Calculated properties

When the (100) WCo2Ni surface (space group I4/mmm, tetragonal) (5.4 Å film) is calculated with HSE, the computed band gap is 0.00 eV. We ran TASK on the Si(Au)⁰ defect in BaAu2SiSe4 (space group I222, orthorhombic) (32-atom cell) and found that its computed widest gap near the Fermi level is 0.569 eV and its computed gap between filled and empty levels is 0.462 eV. When Ca2HfIr3 (space group P63/mmc, hexagonal) is calculated with PET-OMat-S (machine-learned potential) (remark: without LO-TO splitting), the highest zone-center phonon is 246 cm⁻¹. We ran GGA-PBEsol on RuPtO4 (space group I41md) and found that its density of states within about 0.4 eV of the Fermi level is 0.460 states/eV per atom. We ran r2SCAN+rVV10 on NbMo3SSe7 (space group P3m1, trigonal) and found that its density of states within about 0.4 eV of the Fermi level is 0.208 states/eV per atom. When the S(O) defect (site 7 of 9) in La2YLu3O9 (space group P3m1, trigonal) (2.78% S) is calculated with r²SCAN, the computed widest gap near the Fermi level is 3.783 eV and the computed gap between filled and empty levels is 3.783 eV. When the (100) Cu4Al surface (space group I4/m, tetragonal) (8.6 Å film) is calculated with HSE (remark: doubtful: it includes the strain energy of another functional's geometry), the surface energy is 1.60 J/m². When Pt2CuGa (space group P4/mmm, tetragonal) is calculated with SCAN, the density of states within about 0.4 eV of the Fermi level is 0.236 states/eV per atom.